{"formula": "K2NiF4-type ZrBa2O4", "case": "Sn_Zr defect, 1 out of 5", "xc": "DFT (PBEsol)", "substitutional energy [eV]": 5.01}